When a neutral cadmium antisite on the barium site (Cd(Ba)) in barium cadmium antimonide Ba₂CdSb₂ in #72 (30-atom simulation cell) is calculated with r²SCAN, the average outward displacement of the defect's nearest neighbors is -0.176 Å and the largest displacement magnitude among host-lattice atoms is 1.064 Å. We ran r²SCAN+SOC on a lead dopant on a silicon site (Pb(Si)) in yttrium ruthenium palladium silicide YRuPdSi₂ in #119 (1 out of 10) and found that its near-Fermi-level density of states (DOS, window half-width ≈ 0.4 eV) is 0.446 states/eV per atom. When MoIr2Rh4Ga in P4/mmm is calculated with HSE06, the theoretical band gap is 0.0 eV. When a neutral tantalum vacancy (V(Ta)) in Ta₂CN in #36 (32-atom simulation cell) is calculated with PBEsol, the near-Fermi-level density of states (DOS, window half-width ≈ 0.4 eV) is 0.456 states/eV per atom. We ran PBEsol on a (101) slab of intermetallic Pd₄Ag₃ (thickness ≈ 8 Å, indexed as {771} in the underlying cubic cell, Mg substituted for the outermost Ag) and found that its E_vac − EF is 4.3 eV. We ran HISS+SOC on the (100) facet of rubidium potassium bismuth oxide RbKBi₂O₄ in #5 (16.3 Å thin film) and found that its electron affinity χ is 2.7 eV. When the gallium boride GaB₂ in #191 is calculated with PET-OMAD-S (machine-learned potential), the mean atomic volume is 10 Å^3/atom. When the strontium ruthenium iron oxide SrRuFeO₆ in #149 is calculated with r²SCAN+rVV10, the magnetic moment per atom is 0.7 Bohr magnetons per atom.